According to r²SCAN+rVV10 shifted to the HSE06 gap, C13H15ClO in P-1, triclinic has a ν_d of 13. At the r²SCAN+rVV10 shifted to the HSE06 gap level, C20H18N2O8 in P-1, triclinic shows a ν_d of 9.6. According to r²SCAN+rVV10 shifted to the HSE06 gap, C10H9BrN2O3 in P-1, triclinic has a ν_d of 5.4. At the r²SCAN+rVV10 shifted to the HSE06 gap level, C11H10F2O2 in P-1, triclinic shows a ν_d of 9.3. According to r²SCAN+rVV10 shifted to the HSE06 gap, C14H20N6O8S2Zn in P-1, triclinic has a ν_d of 6.3. At the r²SCAN+rVV10 shifted to the HSE06 gap level, C6H8N2O2 in P21/c, monoclinic shows a ν_d of 7.4. At the r²SCAN+rVV10 shifted to the HSE06 gap level, SbNS2F6 in C2/m shows a ν_d of 7.9. At the r²SCAN+rVV10 shifted to the HSE06 gap level, C10H15ClN4OSZn in P-1, triclinic shows a ν_d of 4.7. At the r²SCAN shifted to the HSE06 gap level, the calcium copper oxide CaCuO2 in P21/m, monoclinic shows a ν_d of 6.9. At the r²SCAN+rVV10 shifted to the HSE06 gap level, C13H13NO6 in P-1, triclinic shows a ν_d of 7.4. According to r²SCAN+rVV10 shifted to the HSE06 gap, C8H8OS2 in P-1, triclinic has a ν_d of 4.5. At the r²SCAN shifted to the HSE06 gap level, the potassium magnesium beryllium fluoride KMgBe2F8 in P-1, triclinic shows a ν_d of 8.9. At the r²SCAN shifted to the HSE06 gap level, the barium palladium fluoride BaPdF5 in C2/c, monoclinic shows a ν_d of 4.0. According to r²SCAN+rVV10 shifted to the HSE06 gap, C36H38 in P-1, triclinic has a ν_d of 10. At the r²SCAN+rVV10 shifted to the HSE06 gap level, C16H6F4N4 in P21/c, monoclinic shows a ν_d of 11. At the r²SCAN shifted to the HSE06 gap level, Ca2CuO3 (dicalcium cuprate) in Immm, orthorhombic shows a ν_d of 12. At the r²SCAN+rVV10 shifted to the HSE06 gap level, Os2OF8 in C2/m shows a ν_d of 7.9. According to r²SCAN+rVV10 shifted to the HSE06 gap, C16H14N2O10 in P-1 has a ν_d of 11. According to r²SCAN+rVV10 shifted to the HSE06 gap, the potassium gallium bromide KGaBr6 in P1, triclinic has a ν_d of 12. At the r²SCAN+rVV10 shifted to the HSE06 gap level, CmBr4 in P-1 shows a ν_d of 8.6. According to r²SCAN shifted to the HSE06 gap, the barium palladium fluoride BaPd2F8 in C2/m, monoclinic has a ν_d of 7.5. At the r²SCAN shifted to the HSE06 gap level, NaN3 (sodium azide) in R-3m, rhombohedral shows a ν_d of 31. At the r²SCAN shifted to the HSE06 gap level, the actinium copper oxide Ac4CuO7 in C2/m, monoclinic shows a ν_d of 8.8. According to r²SCAN shifted to the HSE06 gap, the potassium palladium fluoride K2PdF5 in P4/mmm, tetragonal has a ν_d of 2.7. At the r²SCAN+rVV10 shifted to the HSE06 gap level, C11H9ClO4 in P21 shows a ν_d of 5.5. At the r²SCAN+rVV10 shifted to the HSE06 gap level, C12H11BrN2O in P-1 shows a ν_d of 6.7. At the r²SCAN+rVV10 shifted to the HSE06 gap level, C12H12ClFN2O3 in P-1 shows a ν_d of 5.8. At the r²SCAN+rVV10 shifted to the HSE06 gap level, VC10N2H8F3 in I222, orthorhombic shows a ν_d of 11. According to r²SCAN+rVV10 shifted to the HSE06 gap, C5H9N3S in P-1, triclinic has a ν_d of 10. At the r²SCAN+rVV10 shifted to the HSE06 gap level, (HBr)(Br2) in P-1 shows a ν_d of 9.8. At the r²SCAN+rVV10 shifted to the HSE06 gap level, C11H11NOS2 in P-1 shows a ν_d of 8.4. According to r²SCAN shifted to the HSE06 gap, the calcium platinum fluoride CaPtF5 in C2/c, monoclinic has a ν_d of 4.7.